First-principles data

With r2SCAN+rVV10, we obtain for AuSbTe [C2/c] (temperature: 300) a lattice thermal conductivity in its best direction at 300 K by the Boltzmann equation in r2SCAN of 3.39 W/(m K), a mean lattice thermal conductivity with one isotope of each element at 300 K by the Boltzmann equation in r2SCAN of 2.44 W/(m K), a share of the heat-carrying phonons' scattering that is by four-phonon collisions at 300 K by the Boltzmann equation in r2SCAN of 12.0 %, a free path beyond which half of the heat is carried at 300 K by the Boltzmann equation in r2SCAN of 38.4 nm, a lattice thermal conductivity along a at 300 K by the Boltzmann equation in r2SCAN of 2.78 W/(m K) and a lattice thermal conductivity along b at 300 K by the Boltzmann equation in r2SCAN of 1.35 W/(m K). Calculations on ordered Mg0.25Zn0.75Te [I-42m] with r2SCAN+rVV10 yield a lattice thermal conductivity in its best direction at 300 K by the Boltzmann equation in r2SCAN of 12.96 W/(m K).